Computed values

α-Sr2V2O7 (P-1) was studied in r²SCAN, where its strongest infrared line equals 730 cm-1, its strongest infrared line's intensity equals 1273 km/mol, its total infrared intensity equals 7148 km/mol and its highest polar longitudinal frequency equals 970 cm-1.
the magnesium zinc telluride MgZn2Te3 (Cc, monoclinic) was studied in r2SCAN+rVV10 and r2SCAN, where its strongest infrared line equals 258 cm-1, its strongest infrared line's intensity equals 184 km/mol, its total infrared intensity equals 1084 km/mol and its highest polar longitudinal frequency equals 276 cm-1.
Sr3CoIrO6 (C2/c) was studied in r2SCAN+U and HSE06, where its strongest infrared line equals 571 cm-1, its strongest infrared line's intensity equals 866 km/mol, its total infrared intensity equals 6480 km/mol and its highest polar longitudinal frequency equals 660 cm-1.
PdSb2O6 (P-31m, trigonal) was studied in r2SCAN and HSE06, where its strongest infrared line equals 521 cm-1, its strongest infrared line's intensity equals 2602 km/mol, its total infrared intensity equals 6050 km/mol and its highest polar longitudinal frequency equals 695 cm-1.
Within r2SCAN+U and PBEsol+U, the chromium zirconium niobium fluoride Cr4Zr3NbF24 (Pm, monoclinic) is found to have a strongest infrared line of 513 cm-1, a strongest infrared line's intensity of 1887 km/mol, a total infrared intensity of 12432 km/mol and a highest polar longitudinal frequency of 647 cm-1.
the silver scandium titanium sulfide Ag2Sc2TiS6 (P-31m, trigonal) was studied in r²SCAN, where its strongest infrared line equals 174 cm-1, its strongest infrared line's intensity equals 5115 km/mol, its total infrared intensity equals 9956 km/mol and its highest polar longitudinal frequency equals 384 cm-1.
Within r²SCAN, Nb3Sb2Te5 (I-43m) is found to have a strongest infrared line of 223 cm-1, a strongest infrared line's intensity of 723 km/mol, a total infrared intensity of 1241 km/mol and a highest polar longitudinal frequency of 232 cm-1.
the zinc telluride ZnTe (P63mc, hexagonal) was studied in r2SCAN+rVV10 and r2SCAN, where its strongest infrared line equals 181 cm-1, its strongest infrared line's intensity equals 171 km/mol, its total infrared intensity equals 267 km/mol and its highest polar longitudinal frequency equals 208 cm-1. Experimentally, ZnTe (ZnS structure, F-43m) has a zone-centre LO phonon of 206 cm⁻¹ (infrared reflectivity oscillator fit).
Within r2SCAN+U and HSE06, SrNi2(AsO4)2 (R-3, rhombohedral) is found to have a strongest infrared line of 752 cm-1, a strongest infrared line's intensity of 2314 km/mol, a total infrared intensity of 6477 km/mol and a highest polar longitudinal frequency of 926 cm-1.
SrZnHf2N4 (Cmcm) was studied in r²SCAN, where its strongest infrared line equals 198 cm-1, its strongest infrared line's intensity equals 2169 km/mol, its total infrared intensity equals 13408 km/mol and its highest polar longitudinal frequency equals 788 cm-1.
Within r²SCAN, BiGeSbO6 (P-31c, trigonal) is found to have a strongest infrared line of 388 cm-1, a strongest infrared line's intensity of 2685 km/mol, a total infrared intensity of 8730 km/mol and a highest polar longitudinal frequency of 701 cm-1.
apatite-type Sr5(PO4)3Cl was studied in r²SCAN, where its strongest infrared line equals 1015 cm-1, its strongest infrared line's intensity equals 4636 km/mol, its total infrared intensity equals 11839 km/mol and its highest polar longitudinal frequency equals 1102 cm-1.